DFT results

AlN(10-10), with one NH2 on each top Al and one H on each top N, Al atom (bonded to 3 Cl, and to 2 N of the surface) of intact adsorbed AlCl3, coverage 1.08 per nm²; PBEsol ΔSCF on r²SCAN+rVV10 geometries (remark: its lab check passed, but had no case like this; its calibration, in a metal, may not carry over); Al 2p3/2 binding energy (referenced to the vacuum level of the adsorbate-free surface, calibrated to one measured line) 78.17 eV
pristine Al(111), surface Al atom (bonded to 8 Al, and to Co of the adsorbate; 0.2 Å above the adsorbate-free surface's top heavy atom) beside the adsorbed product of the step CoCp2 → Co(C5H5)* + C5H5*, coverage 0.91 per nm²; PBEsol ΔSCF on r²SCAN+rVV10 geometries (remark: its lab check passed, but had no case like this; the product may have lower forms); Al 2p3/2 core-level binding energy relative to EF (calibrated against one experimental peak) 72.89 eV; aluminum 2p3/2 core-electron binding energy shift (ΔCEBE) from the same level in the substrate 0.25 eV
hydroxylated α-Al₂O₃ (0001) facet with bridge-bonded OH at a surface concentration of 15.3/nm², Al atom (bonded to 3 O and Al of the surface) of the adsorbed product of the step O-H* + (O)2AlEt* → (O)3Al* + C2H6 (earlier: AlEt3 monomer binds at O-H and loses Et as C2H6, then the grafted group loses Et as C2H6 to another O-H), coverage 0.73 per nm²; PBEsol ΔSCF on r²SCAN+rVV10 geometries (remark: its lab check passed, but had no case like this; its calibration, in a metal, may not carry over; the product may have lower forms); Al 2p3/2 binding energy (referenced to the vacuum level of the adsorbate-free surface, calibrated to one measured line) 77.23 eV